Mn2CoPd in P-6m2
functional: rSCAN
remark: not the ground state
calculated band gap: 0.0 eV

HfZnNa2O4 in C2/m, [010], [100] shear strain component = +3.6%
functional: DFT-PBEsol
calculated band gap: 2.9 eV

SnSi7C8 in R3m
functional: GFN1-xTB (tight binding)
calculated band gap: 1.8 eV

Th3Pb2 in P4/mbm
functional: DFT (r2SCAN)
calculated band gap: 0.0 eV

ZnSnSe2, atomically thin sheet, fixed SnZnS2 cell
functional: HSE06@PBE
calculated band gap: 1.6 eV

TiSnS2Se2, sheet
functional: vdW-DF-cx
calculated band gap: 0.0 eV

Li3Te4TaO12 in P1
functional: hybrid DFT (HSE06)
calculated band gap: 4.2 eV

ZnCdMg2O4 in P3m1, +1% equibiaxial strain in (11-20)
functional: DFT-PBE
calculated band gap: 1.0 eV